{"formula": "the gas-phase dissociative electron attachment e⁻ + SnMeI2 → SnI2⁻ + CH3", "xc": "B2GP-PLYP-D3(BJ)//ωB97X-D3(BJ)", "remark": "not checked against measurements", "thermochemical threshold energy at 0 K [eV]": -0.85}
{"formula": "gas-phase ion-pair formation e⁻ + Hhfac → CF3CCHC(O)CF3⁺ (rearranged) + OH⁻ + e⁻", "case": "parent molecule: hexafluoroacetylacetone (enol)", "xc": "PBE0-D3(BJ)//ωB97X-D3(BJ)", "remark": "not checked against measurements", "thermochemical threshold energy at 0 K [eV]": 11.98}
{"formula": "dissociative electron attachment to gas-phase BiF4 yielding BiF3⁻ + F", "xc": "CCSD(T)//ωB97X-D3(BJ)", "remark": "not checked against measurements", "thermochemical threshold energy at 0 K [eV]": -0.55}
{"formula": "gas-phase ion-pair formation e⁻ + SnCl2(NMe2)2 → SnCl(NMe2)2⁺ + Cl⁻ + e⁻", "xc": "PBE0-D3(BJ)//ωB97X-D3(BJ)", "remark": "not checked against measurements; a ground state's spin is unsure", "thermochemical threshold energy at 0 K [eV]": 7.06}
{"formula": "gas-phase dissociative ionization e⁻ + SiCpMe → SiCp + CH3⁺ + 2 e⁻", "xc": "CCSD(T)//ωB97X-D3(BJ)", "remark": "not checked against measurements", "thermochemical threshold energy at 0 K [eV]": 12.76}
{"formula": "gas-phase ion-pair formation e⁻ + Ni(MeCp)(allyl) → Ni(MeCp)⁺ + allyl⁻ + e⁻", "xc": "ωB97M-V//ωB97X-D3(BJ)", "remark": "not checked against measurements; the double hybrid and the other functionals disagree; a ground state's spin is unsure", "thermochemical threshold energy at 0 K [eV]": 9.13}
{"formula": "gas-phase dissociative electron attachment e⁻ + Mo(allyl)(CO)2 → Mo(CO)2⁻ + allyl", "xc": "ωB97M-V//ωB97X-D3(BJ)", "remark": "not checked against measurements; a ground state's spin is unsure", "thermochemical threshold energy at 0 K [eV]": 1.90}
{"formula": "gas-phase DEA pathway from Si2HCl5 to the fragment anion SiHCl2⁻ and its neutral counterpart SiCl3", "case": "parent molecule: pentachlorodisilane", "xc": "B2GP-PLYP-D3(BJ)//ωB97X-D3(BJ)", "remark": "not checked against measurements", "thermochemical threshold energy at 0 K [eV]": 1.01}
{"formula": "C2F4⁺ + H + 2e⁻ channel in electron ionization of gaseous CHF2CF2", "case": "parent molecule: 1,1,2,2-tetrafluoroethyl radical", "xc": "r2SCAN-D4//ωB97X-D3(BJ)", "remark": "not checked against measurements", "thermochemical threshold energy at 0 K [eV]": 11.78}
{"formula": "electron-impact ion-pair formation from gas-phase AlF3(C2H4) producing AlF3⁻ and C2H4⁺", "xc": "CCSD(T)//ωB97X-D3(BJ)", "remark": "not checked against measurements", "thermochemical threshold energy at 0 K [eV]": 10.20}
{"formula": "the gas-phase dissociative electron attachment e⁻ + Ge(OH)(hfac) → Ge(OH)⁻ + hfac", "case": "hfac: hexafluoroacetylacetonato", "xc": "PBE0-D3(BJ)//ωB97X-D3(BJ)", "remark": "not checked against measurements", "thermochemical threshold energy at 0 K [eV]": 3.50}
{"formula": "the gas-phase dissociative ionization e⁻ + GaMe(OH)2 → GaMe(OH) + OH⁺ + 2 e⁻", "xc": "B2GP-PLYP-D3(BJ)//ωB97X-D3(BJ)", "remark": "not checked against measurements", "thermochemical threshold energy at 0 K [eV]": 17.42}
{"formula": "gas-phase ion-pair formation e⁻ + BF3(thf) → BF3⁻ + THF⁺ + e⁻", "case": "thf: tetrahydrofuran", "xc": "r2SCAN-D4//ωB97X-D3(BJ)", "remark": "not checked against measurements", "thermochemical threshold energy at 0 K [eV]": 10.04}
{"formula": "WF5⁺ + H + 2e⁻ channel in electron ionization of gaseous WHF5", "xc": "PBE0-D3(BJ)//ωB97X-D3(BJ)", "remark": "not checked against measurements", "thermochemical threshold energy at 0 K [eV]": 10.97}
{"formula": "the gas-phase dissociative electron attachment e⁻ + Sn(NMe2) → Sn + NMe2⁻", "xc": "r2SCAN-D4//ωB97X-D3(BJ)", "remark": "not checked against measurements; an atom's spin-orbit lowering may be too small", "thermochemical threshold energy at 0 K [eV]": 2.04}
{"formula": "reaction SiF3O(g) + e⁻ → SiF3⁺(g) + O⁻(g) + e⁻", "xc": "CCSD(T)//ωB97X-D3(BJ)", "remark": "not checked against measurements", "thermochemical threshold energy at 0 K [eV]": 12.62}
{"formula": "gas-phase DEA pathway from In(OAc)3 to the fragment anion OAc⁻ and its neutral counterpart In(OAc)2", "xc": "ωB97M-V//ωB97X-D3(BJ)", "remark": "not checked against measurements", "thermochemical threshold energy at 0 K [eV]": 1.00}
{"formula": "the gas-phase dissociative electron attachment e⁻ + P(NH2) → P⁻ + NH2", "xc": "r2SCAN-D4//ωB97X-D3(BJ)", "remark": "not checked against measurements; a ground state's spin is unsure", "thermochemical threshold energy at 0 K [eV]": 2.34}
{"formula": "the gas-phase dissociative ionization e⁻ + Sn(SiH3)2 → Sn(SiH3) + SiH3⁺ + 2 e⁻", "xc": "PBE0-D3(BJ)//ωB97X-D3(BJ)", "remark": "not checked against measurements", "thermochemical threshold energy at 0 K [eV]": 10.42}
{"formula": "gas-phase dissociative ionization e⁻ + SnCl3(OiPr) → SnCl3⁺ + OiPr + 2 e⁻", "xc": "r2SCAN-D4//ωB97X-D3(BJ)", "remark": "not checked against measurements", "thermochemical threshold energy at 0 K [eV]": 11.69}
{"formula": "fragmentation of an isolated ZnCl(O2CH) molecule into ZnCl⁻ and O2CH upon electron attachment", "xc": "ωB97M-V//ωB97X-D3(BJ)", "remark": "not checked against measurements", "thermochemical threshold energy at 0 K [eV]": 2.30}
{"formula": "the gas-phase dissociative electron attachment e⁻ + cod → C8H11⁻ (SMILES [CH]1/C=C\\CC/C=C\\C1) + H", "case": "parent molecule: 1,5-cyclooctadiene", "xc": "r2SCAN-D4//ωB97X-D3(BJ)", "remark": "not checked against measurements", "thermochemical threshold energy at 0 K [eV]": 2.86}
{"formula": "As⁻ production from gas-phase AsN by electron attachment with N atom loss", "case": "parent molecule: arsenic mononitride", "xc": "CCSD(T)//ωB97X-D3(BJ)", "remark": "not checked against measurements", "thermochemical threshold energy at 0 K [eV]": 4.04}
{"formula": "fragmentation of an isolated AcOH molecule into CH3CO⁻ and OH upon electron attachment", "case": "parent molecule: acetic acid", "xc": "ωB97M-V//ωB97X-D3(BJ)", "remark": "not checked against measurements", "thermochemical threshold energy at 0 K [eV]": 4.26}
{"formula": "gas-phase dissociative ionization e⁻ + Mg(OMe)2 → Mg(OMe)⁺ + OCH3 + 2 e⁻", "xc": "CCSD(T)//ωB97X-D3(BJ)", "remark": "not checked against measurements", "thermochemical threshold energy at 0 K [eV]": 11.49}
{"formula": "electron-attachment-induced cleavage of vapor-phase WHCl5 into neutral WCl5 and the atomic hydrogen anion", "xc": "r2SCAN-D4//ωB97X-D3(BJ)", "remark": "not checked against measurements", "thermochemical threshold energy at 0 K [eV]": 0.76}
{"formula": "fragmentation of an isolated CoCl(OH) molecule into CoCl⁻ and OH upon electron attachment", "xc": "r2SCAN-D4//ωB97X-D3(BJ)", "remark": "not checked against measurements", "thermochemical threshold energy at 0 K [eV]": 2.60}
{"formula": "the gas-phase ion-pair formation e⁻ + SeOF2 → SeF2⁺ + O⁻ + e⁻", "xc": "r2SCAN-D4//ωB97X-D3(BJ)", "remark": "not checked against measurements", "thermochemical threshold energy at 0 K [eV]": 12.95}
{"formula": "gas-phase dissociative electron attachment e⁻ + GeH3Et → GeH3⁻ + C2H5", "xc": "r2SCAN-D4//ωB97X-D3(BJ)", "remark": "not checked against measurements", "thermochemical threshold energy at 0 K [eV]": 1.30}
{"formula": "gas-phase DEA pathway from RhH(PF3)2 to the fragment anion PF3⁻ and its neutral counterpart RhH(PF3)", "xc": "r2SCAN-D4//ωB97X-D3(BJ)", "remark": "not checked against measurements", "thermochemical threshold energy at 0 K [eV]": 1.86}
{"formula": "the gas-phase dissociative electron attachment e⁻ + TiF4(NMe3) → TiF3(NMe3) + F⁻", "xc": "PBE0-D3(BJ)//ωB97X-D3(BJ)", "remark": "not checked against measurements", "thermochemical threshold energy at 0 K [eV]": 2.05}
{"formula": "MoHCl⁺ (rearranged) + Cl + 2e⁻ channel in the electron ionization of gas-phase MoHCl2", "xc": "PBE0-D3(BJ)//ωB97X-D3(BJ)", "remark": "not checked against measurements", "thermochemical threshold energy at 0 K [eV]": 12.02}